Crystal & Symmetry & System & Theory & Remark & Result \\
\hline
orthorhombic ordered Hf0.75Zr0.25O2 & #25 & +2.4% isotropic strain within the (100) plane & PBE & - & energy relative to the unstrained cell 8.798 meV/atom; mean in-plane stress, positive in tension 4.994 GPa \\
monoclinic ordered Cd0.4Hg0.2Zn0.4S & #8 & ε_[010] = +1%, uniaxial & Stillinger-Weber (force field) & - & energy relative to the unstrained cell 0.702 meV/atom; uniaxial stress, positive in tension 1.039 GPa \\
vacancy-ordered double perovskite K2TiCl6 & Fm-3m & +0.8% uniaxial strain along [110] & PBEsol & - & energy relative to the unstrained cell 0.029 meV/atom; uniaxial stress, positive in tension 0.158 GPa \\
orthorhombic Li2PNO2 & #36 & +3% (010) biaxial strain, out-of-plane dimension fixed & PBEsol & - & energy relative to the unstrained cell 10.65 meV/atom; mean in-plane stress, positive in tension 6.150 GPa \\
Ga3Al3As5Sb & P3m1 & +2% biaxial strain in the (0001) plane & GFN1-xTB (tight binding) & - & energy relative to the unstrained cell 6.775 meV/atom; mean in-plane stress, positive in tension 2.239 GPa \\
monoclinic ordered Zr0.25Ti0.75Si & #6 & ε_[100] = -3.6%, uniaxial & PET-OMAD-S (machine-learned potential) & - & energy relative to the unstrained cell 17.50 meV/atom; uniaxial stress, positive in tension -10.28 GPa \\
C & Fd-3m & +1% biaxial strain in the (111) plane, other dimensions held & AIREBO (force field) & - & energy relative to the unstrained cell 4.798 meV/atom; mean in-plane stress, positive in tension 13.31 GPa \\
tetragonal Ba2FeNbO6 & #123 & +2% isotropic strain within the (001) plane & PET-OMat-S (machine-learned potential) & - & energy relative to the unstrained cell 9.388 meV/atom; mean in-plane stress, positive in tension 5.181 GPa \\
HgTe & F-43m & +2.4% uniaxial strain along [001] & revPBE+D3(BJ) & - & energy relative to the unstrained cell 0.990 meV/atom; uniaxial stress, positive in tension 0.403 GPa \\
rhombohedral Fe3AlO6 & #146 & ε_[0001] = +1.6%, uniaxial & rigid-ion Morse (force field) & - & energy relative to the unstrained cell 2.154 meV/atom; uniaxial stress, positive in tension 4.723 GPa \\
rhombohedral B5P3As2 & #160 & ε_[0001] = +3%, uniaxial & PBEsol & - & energy relative to the unstrained cell 12.37 meV/atom; uniaxial stress, positive in tension 10.56 GPa \\
monoclinic Cd5HgS3Se3 & #8 & +1% isotropic strain within the (001) plane & Stillinger-Weber (force field) & - & energy relative to the unstrained cell 1.786 meV/atom; mean in-plane stress, positive in tension 1.069 GPa \\
Fe3CoNi2 & C2/m & +3% biaxial strain in the (001) plane & SevenNet-0 (machine-learned potential) & - & energy relative to the unstrained cell 10.06 meV/atom; mean in-plane stress, positive in tension 4.600 GPa \\
monoclinic BiSbTe3 & #10 & ε_[010] = +2%, uniaxial & PBE+D3 & doubtful & energy relative to the unstrained cell 2.185 meV/atom \\
layered hexagonal AlN & #194 & +1.5% isotropic strain within the (10-10) plane & rev-vdW-DF2 & - & energy relative to the unstrained cell 4.158 meV/atom; mean in-plane stress, positive in tension 4.409 GPa \\
rhombohedral Li5NCl2 & #166 & ε_[1-100] = -0.75%, uniaxial & optB88-vdW & - & energy relative to the unstrained cell 0.207 meV/atom; uniaxial stress, positive in tension -0.639 GPa \\
NiO2 & - & sheet, +3% biaxial strain in its plane & WC & - & energy relative to the unstrained cell 22.48 meV/atom; mean in-plane stress, positive in tension 5.000 N/m \\
WMo2 & Fmmm & +4.5% uniaxial strain along [001] & PET-OMat-S (machine-learned potential) & - & energy relative to the unstrained cell 28.64 meV/atom; uniaxial stress, positive in tension 12.72 GPa \\
AlCl3 & - & ultrathin sheet, in-plane strain: -1%, biaxial & PBE & - & energy relative to the unstrained cell 1.726 meV/atom; mean in-plane stress, positive in tension -0.555 N/m \\
orthorhombic MnCoP & #62 & -1.5% isotropic strain within the (100) plane & PET-OMat-S (machine-learned potential) & - & energy relative to the unstrained cell 5.787 meV/atom; mean in-plane stress, positive in tension -5.585 GPa \\
trigonal CoNiCu & #156 & -2.4% [11-20] uniaxial strain, lateral dimensions fixed & PBE & doubtful & energy relative to the unstrained cell 6.919 meV/atom \\
c-BP & - & +0.8% isotropic strain within the (001) plane & PW91 & - & energy relative to the unstrained cell 1.446 meV/atom; mean in-plane stress, positive in tension 2.981 GPa \\
orthorhombic TiTaC & #74 & +1.5% isotropic strain within the (001) plane & PET-OMAD-S (machine-learned potential) & - & energy relative to the unstrained cell 1.016 meV/atom; mean in-plane stress, positive in tension 1.389 GPa \\
cubic perovskite BaTiO3 & - & ε_[110] = -0.8%, uniaxial & r2SCAN & - & energy relative to the unstrained cell 0.771 meV/atom; uniaxial stress, positive in tension -2.448 GPa \\
orthorhombic ordered In0.5Ga0.5P0.5Sb0.5 & #25 & +1.2% isotropic strain within the (100) plane & PBEsol & - & energy relative to the unstrained cell 2.848 meV/atom; mean in-plane stress, positive in tension 1.448 GPa \\
orthorhombic ordered AlP0.25As0.75 & #25 & +2% isotropic strain within the (001) plane & LAK & - & energy relative to the unstrained cell 7.192 meV/atom; mean in-plane stress, positive in tension 2.469 GPa \\
orthorhombic Sr3ZrTi2O9 & #65 & -1.5% isotropic strain within the (001) plane & MACE-MPA-0+D3(BJ) (machine-learned potential) & - & energy relative to the unstrained cell 7.055 meV/atom; mean in-plane stress, positive in tension -6.076 GPa \\
ilmenite-type MnSnO3 & #148 & +1.5% shear deformation between [11-20] and [0001] & SevenNet-l3i5 (machine-learned potential) & not the ground state & energy relative to the unstrained cell 0.314 meV/atom; shear stress 0.535 GPa \\
cubic TiO2 & #227 & ε_[001] = -1.6%, uniaxial & PET-MAD-S 1.6 (machine-learned potential) & - & energy relative to the unstrained cell 0.575 meV/atom; uniaxial stress, positive in tension -0.454 GPa \\
monoclinic Si3CO8 & #5 & +0.75% isotropic strain within the (001) plane & MACE-MPA-0 (machine-learned potential) & - & energy relative to the unstrained cell 0.441 meV/atom; mean in-plane stress, positive in tension 0.757 GPa \\
Zn2NCl & P3m1 & +2% biaxial strain in the (0001) plane & PBE+D3(BJ) & - & energy relative to the unstrained cell 7.432 meV/atom; mean in-plane stress, positive in tension 3.520 GPa \\
CaSrTi2O6 & Amm2 & -3% biaxial strain in the (001) plane & rigid-ion Morse (force field) & doubtful & energy relative to the unstrained cell 25.39 meV/atom; mean in-plane stress, positive in tension -12.11 GPa \\